Calculated properties

Task: estimate the HSE06 (relaxed in HSE06) + transition-state theory with r2SCAN prefactors result for an O vacancy holding one H in amorphous In-Sn-Zn oxide (In:Sn:Zn = 1:1:1) (mean over sites) (remark: a learned potential made the glass; not checked against measurements; in r2SCAN it would probably ionise first at some sites).
Answer: log10 of the hop rate (s⁻¹) for the lowest-barrier H jump between metal atoms, charge state +1, 100 °C -13.8, log10 of the hop rate (s⁻¹) for the lowest-barrier H jump between metal atoms, charge state +1, 250 °C -6.0 and log10 of the hop rate (s⁻¹) for the lowest-barrier H jump between metal atoms, charge state +1, 400 °C -1.7

Task: estimate the r²SCAN result for a Ga atom (bonded to 4 O; 3.21 Å from the defect) at interstitial H (charge -1; as H on metal; nearest metals Ga at 1.5 Å, Zn at 2.3 Å, Ga at 3.1 Å, Ga at 3.2 Å and Ga at 3.2 Å) in amorphous InGaZnO_x (In/Ga/Zn molar ratio 1/2/1) (remark: not checked against measurements; a learned potential made the glass; usually not the lowest form at this charge; without the cell's charged background, about 0.2 eV higher per unit of positive charge; with the core hole its sign may differ).
Answer: initial-state ΔBE(Ga 1s) vs. the Ga mean in the defect-free film -0.05 eV and initial-state contribution to the Ga 1s binding energy shift, referenced to the same atom with no defect present 0.49 eV

Task: estimate the GGA-PBEsol result for the band of the rock of CH3 bonded to Si (2 modes per cell) at the reacting site after the step SiH3CH3(g) → SiH3* + CH3* (at the two atoms of one dimer (bare Si and bare Si)) on otherwise H-terminated Si(001)-2×1 (2.4 nm² cell) (remark: not checked against measurements; the product may have lower forms; rough, from few k-points).
Answer: infrared intensity per cell, sum of the two in-plane polarizations 200 km/mol

Task: estimate the r²SCAN result for an O atom (bonded to 1 In and 2 Ga; 3.33 Å from the defect) at an O vacancy with one H 2.7 Å away (charge -1; as H on metal; the missing O was bonded to 2 In and 1 Zn; the metals nearest to the vacant site are Zn at 1.7 Å, In at 1.7 Å, In at 2.3 Å, Zn at 3.2 Å and In at 3.3 Å) in low-density amorphous InGaZnO$_4$ (5.53 g/cm³) (remark: such values missed their lab check; a learned potential made the glass; metals trap two of the electrons, and in HSE06 such forms are almost never as stable as charge +1).
Answer: ¹⁷O NMR quadrupolar coupling parameter C_Q 5.53 MHz and η$_Q$ 0.43

Task: estimate the LDA on r2SCAN+rVV10 geometries result for a shorted capacitor of polar (Pca21) ZrO2 (001) between VO2-ended SrVO3(001) electrodes (8 cation planes thick, cubic perovskite SrVO3 strained to fit the film, abrupt single-domain model, polarization counted from cubic fluorite) (remark: the same calculation in HSE06 missed its lab check; the electrode is strained by up to 6.3%; an electrode reconstructed; sensitive to spin).
Answer: conduction-band offset from the electrode Fermi level (P away from the interface) 0.94 eV and Φ$_p$ (P pointing toward the interface) 1.52 eV

Task: estimate the r²SCAN result for Lu on Hf's site next to Si on Hf's site in monoclinic HfO2 (P21/c) (charge -1, atom: Si with 4 O at 1.63 to 1.71 Å, part of the defect).
Answer: QTAIM atomic charge of Si in the ground state 3.18 e

Q: What does r2SCAN ΔSCF on r2SCAN+rVV10 geometries give for a C atom (in C6H18HfN3; bonded to 3 H and N; one of 6 alike) of the adsorbed product of the step O-H* + Hf(NMe2)4 → O-Hf(NMe2)3* + HNMe2 on ZrO$_2$($\bar{1}$11) (monoclinic, hydroxylated, bridging OH at 4.5 nm⁻²) (coverage 0.75 per nm²) (remark: not checked against measurements; the product may have lower forms)?
A: The core-level C 1s binding-energy shift relative to C bonded to 3 H and N in gaseous Hf(NMe2)4, a mean over 8 such atoms is -0.84 eV, the initial-state effect on the C 1s CLBE shift, referenced to C bonded to 3 H and N in Hf(NMe2)4 vapor, mean over 8 such atoms is 0.33 eV and the ΔE$_{FS}$ for C 1s relative to C bonded to 3 H and N in gaseous Hf(NMe2)4, mean of 8 such atoms is -1.17 eV.

Q: What does r²SCAN give for an O atom (neighbours Ga at 1.93 Å (which has 5 O), Ga at 2.04 Å (5 O), In at 2.28 Å (6 O), In at 2.32 Å (6 O)) in a-InGaO (In:Ga = 1:2) (defect-free, quenched sample 4) (remark: not checked against measurements; a learned potential made the glass)?
A: The initial-state ΔBE(O 1s) vs. the O mean in the defect-free film is 0.60 eV.

Task: estimate the r2SCAN+rVV10//rev-vdW-DF2 result for the reaction cyclo[CH(O)CHCHCH2CHCH]* + O* → cyclo[CH(O)CHCHCHCHCH]* + OH* on Ir(100) (remark: not checked against measurements).
Answer: energy of reaction with all species adsorbed separately -0.44 eV

Q: What does harmonic transition-state theory on optB88-vdW//rev-vdW-DF2 give for MoO$_2$I$_2$* + Al* → MoO$_2$I* + AlI* on Mo(111) (remark: the same calculation in rev-vdW-DF2 missed its lab check on barriers; a pose with a barely broken bond is lower; the barrier may be far too high, as the path may not begin at the reactant's lowest pose)?
A: The log10(k$_{rev}$/s⁻¹) at 300 °C, per site at unit coverages is 7.9.

Task: estimate the HSE result for interstitial O near the interface of SiO2 on Si(110) (1.2 Å into the Si from interface 2, bonded to 2 Si at charge 0, bonded to 2 Si at charge -2) (remark: one site in one model; its rebonding leaves an atom further out short of a bond).
Answer: total spin magnetisation in charge state -2 0.00 μB, shortest bond distance from the O atom, to a neighbouring Si, charge state -2 1.701 Å and q$_{IAO}$(O), charge state -2 -0.96 e

Task: estimate the BEEF-vdW on rev-vdW-DF2 geometries result for an ordered monolayer of the amine C4H11N (R-NH2 → RNH2*, R = butyl) on clean rutile SnO$_2$(110) (3.11 molecules per nm², 2 per cell) (remark: this kind of calculation missed its lab check; sensitive to the slab's thickness; such changes were mostly too negative).
Answer: change in work function after coating, taken as the vacuum-level step with band bending neglected -2.40 eV

Task: estimate the r2SCAN with half a core hole result for an O atom (neighbours Zn at 2.05 Å (which has 4 O), Zn at 2.08 Å (4 O), In at 2.10 Å (5 O), In at 2.16 Å (4 O); 2.46 Å from the defect) at an O vacancy (charge +2; the missing O was bonded to 3 In and 1 Zn; nearest metals In at 2.5 Å, In at 2.6 Å, Zn at 2.7 Å, In at 2.9 Å and In at 3.4 Å) in amorphous InGaZnO_x (In/Ga/Zn molar ratio 3/1/1) (1 eV broadening, energy scale calibrated to ZnO's measured peak) (remark: such values missed their lab check; a learned potential made the glass).
Answer: O K-edge absorption onset at a cross section of 0.25 Mb 531.53 eV, O K-edge absorption centroid position in the 528–548 eV window 538.61 eV, O K-edge XANES peak energy (peak 1 of 3) 534.2 eV, energy of the 2nd of 3 peaks in the O K-edge XANES 538.0 eV and hν at O K-edge XAS peak 3 of 3 545.6 eV

Task: estimate the r²SCAN result for a Zn atom (bonded to 6 O; 3.59 Å from the defect) at interstitial H (charge -1; as H on metal; nearest metals In at 1.8 Å, In at 2.2 Å, Zn at 2.8 Å, In at 3.2 Å and Ga at 3.4 Å) in amorphous InGaZnO_x (In/Ga/Zn molar ratio 3/2/1) (remark: not checked against measurements; a learned potential made the glass; usually not the lowest form at this charge; without the cell's charged background, about 0.2 eV higher per unit of positive charge; with the core hole its sign may differ).
Answer: initial-state ΔBE(Zn 1s) vs. the Zn mean in the defect-free film -0.19 eV and initial-state contribution to the Zn 1s binding energy shift, referenced to the same atom with no defect present -0.14 eV

Task: estimate the HSE06-D3(BJ)//r2SCAN+rVV10 with a ωB97M-V cluster correction result for the etch step (*O)3Si(SH) + HF(g) + H2O(g) → (*O)3SiF + H2O(g) + H2S(g) (HF replacing SH, with H2O as the proton's relay) on (101)-oriented α-cristobalite SiO$_2$ with 4.9 single surface silanol groups per square nanometer (1.63 nm² cell) (remark: r2SCAN+rVV10 missed its lab check on barriers).
Answer: activation energy E$_a$ with respect to the adsorbed reactant state 1.40 eV

Task: estimate the r²SCAN result for nitrogen substituting for oxygen near the interface of amorphous Al$_2$O$_3$ on amorphous InGaZnO$_4$ (2.7 Å into the amorphous InGaZnO4 from interface 2, at a site bonded to 1 Ga + 2 In + 1 Zn, Fermi level at the VBM of amorphous InGaZnO4, against N2 molecules and O2 molecules) (remark: one site in one model; the defect moves or rebonds away from this site; not converged with the cell's size; an unsure charge correction; not checked against measurements).
Answer: ΔH$_f$ (q = +5) -1.09 eV and ΔH$_f$ (q = +4) -0.60 eV